First-principles data

According to vdW-DF-cx, SrPd2AsP [I4mm] has a DOS within ~0.4 eV of E_F of 0.422 states/eV per atom.